Within transition-state theory with Eckart tunneling on ωB97M-V//ωB97X-D3(BJ), the gas-phase ligand exchange ReF6 + SiH2Cl2 → ReClF5 + SiH2ClF (remark: not checked against measurements; strong spin-orbit coupling is left out) is found to have a log10 of the reaction efficiency k/k_coll at 100 °C in the high-pressure limit of -20.4, a log10 of the reaction efficiency k/k_coll at 200 °C in the high-pressure limit of -17.3, a log10 of the reaction efficiency k/k_coll at 300 °C in the high-pressure limit of -15.2 and a log10 of the reaction efficiency k/k_coll at 400 °C in the high-pressure limit of -13.8.
the reaction of SiH(CH₃)₃ with CH₃CH₂OH to form Si(CH₃)₃(OCH₂CH₃) and H₂ in the gas phase was studied in transition-state theory with Eckart tunneling on ωB97M-V//ωB97X-D3(BJ) (remark: this method missed its lab check on rates), where its log10 of the reaction efficiency k/k_coll at 100 °C in the high-pressure limit equals -24.5, its log10 of the reaction efficiency k/k_coll at 200 °C in the high-pressure limit equals -20.5, its log10 of the reaction efficiency k/k_coll at 300 °C in the high-pressure limit equals -17.9 and its log10 of the reaction efficiency k/k_coll at 400 °C in the high-pressure limit equals -16.0.
the gas-phase reaction of ZrF₄ with HN(CH₃)₂ to form Zr(N(CH₃)₂)F₃ by proton transfer and HF elimination was studied in transition-state theory with Eckart tunneling on ωB97M-V//ωB97X-D3(BJ) (remark: this method missed its lab check on rates), where its log10 of the reaction efficiency k/k_coll at 100 °C in the high-pressure limit equals -14.8, its log10 of the reaction efficiency k/k_coll at 200 °C in the high-pressure limit equals -12.4, its log10 of the reaction efficiency k/k_coll at 300 °C in the high-pressure limit equals -10.8 and its log10 of the reaction efficiency k/k_coll at 400 °C in the high-pressure limit equals -9.7.
Within transition-state theory with Eckart tunneling on ωB97M-V//ωB97X-D3(BJ), the gas-phase protolysis BCl2OH + H2O → BCl(OH)2 + HCl (remark: this method missed its lab check on rates) is found to have a log10 of the reaction efficiency k/k_coll at 100 °C in the high-pressure limit of -10.7, a log10 of the reaction efficiency k/k_coll at 200 °C in the high-pressure limit of -9.4, a log10 of the reaction efficiency k/k_coll at 300 °C in the high-pressure limit of -8.5 and a log10 of the reaction efficiency k/k_coll at 400 °C in the high-pressure limit of -7.9.
Within transition-state theory with Eckart tunneling on ωB97M-V//ωB97X-D3(BJ), the reaction of SiI(CH₃)₃ with HI to form SiI₂(CH₃)₂ and CH₄ in the gas phase (remark: this method missed its lab check on rates) is found to have a log10 of the reaction efficiency k/k_coll at 100 °C in the high-pressure limit of -25.7, a log10 of the reaction efficiency k/k_coll at 200 °C in the high-pressure limit of -21.2, a log10 of the reaction efficiency k/k_coll at 300 °C in the high-pressure limit of -18.2 and a log10 of the reaction efficiency k/k_coll at 400 °C in the high-pressure limit of -16.1.
the gas-phase oxygen transfer Mo(EtCp)2 + N2O → MoO(EtCp)2 + N2 was studied in transition-state theory with Eckart tunneling on ωB97M-V//ωB97X-D3(BJ) (remark: this method missed its lab check on rates; in ωB97M-V at 300 °C it's limited by collisions, so only an upper bound; needs a change of spin, so may be far slower; another path, which needs no crossing of spins, may set the rate; overstated, as the saddle lies below the reactants; a far lower saddle may exist), where its decadic logarithm of the fraction of reactive collisions for the singlet pathway in the infinite-pressure limit at 100 °C equals 0.0, its decadic logarithm of the fraction of reactive collisions for the singlet pathway in the infinite-pressure limit at 200 °C equals 0.0, its decadic logarithm of the fraction of reactive collisions for the singlet pathway in the infinite-pressure limit at 300 °C equals -0.1 and its decadic logarithm of the fraction of reactive collisions for the singlet pathway in the infinite-pressure limit at 400 °C equals -0.3.